Simulation summary

[r2SCAN on r2SCAN+rVV10 geometries] (2×2)-O/Ru(0001) (0.25 ML, hcp hollow), surface Ru atom (bonded to 9 Ru, and to N of the adsorbate; 1.2 Å below the adsorbate-free surface's top heavy atom) beside reacted N2O (split into N2 (on Ru) and O (on Ru)), coverage 0.99 × 10¹⁴ cm⁻² (remark: other products may be lower): Bader effective charge of ruthenium in the ground state = 0.14 e, Bader charge of Ru with the core hole (hole charge included) = -0.15 e